Simulation summary

anatase titania in I4₁/amd, Al(Ti), net charge +1, S = 1 spin state, roughly Cs-symmetric | DD-PBE0 on HSE06 geometries (remark: a lower, rearranged state exists) | spin population summed over all Al atoms -0.01 electrons | spin population summed over all O atoms 2.12 electrons | spin population summed over all Ti atoms -0.11 electrons
asymmetric 35.4° grain boundary (1 -4 1)/(-11 -4 5) (Σ27) in fluorite CoSi2 | DFT (r2SCAN) (remark: not checked against measurements; may depend on the cell's size) | GBE 1.47 J m-2
4H-silicon carbide, B(Si)–V(C) center, C at the h site, Si at the k site, total moment 0 μB for q = +1 and 1 μB for q = 0, metastable geometry for q = +1 | DD-r2SCAN (remark: such values missed their lab check) | vertical photoluminescence energy for electron capture at charge +1 0.83 eV | E_abs for electron photoemission to the conduction band from q = 0 (vertical) 1.82 eV | vertical emission energy for radiative hole capture at charge state 0 1.68 eV | vertical absorption energy for exciting a valence band electron to the defect at charge +1 2.67 eV
gaseous PH2Br, name: bromophosphine | ωB97M-V//ωB97X-D3(BJ) | ΔE_relax (cation, neutral geometry → cation geometry) -0.42 eV